Calculated properties

Cr8MgCu3Se16 (R3m) by DFT-r2SCAN -> average volume of copper atoms by Bader partitioning 15.1 Å³, average volume of magnesium atoms by Bader partitioning 6.6 Å³, average volume of chromium atoms by Bader partitioning 10.6 Å³, average volume of selenium atoms by Bader partitioning 27.2 Å³